Calculations on the WS2/Al2Se3 heterobilayer with polar α-In2Se3-type Al2Se3 (30°-twisted 2×2-on-√3×√3 heterostructure, misfit strain in the polar layer, its tetrahedral side in contact, its dipole directed toward WS2) with optB86b-vdW (remark: not checked against measurements) yield an EC of WS2 relative to E_vac on the polar-layer side of the stack of -5.713 eV.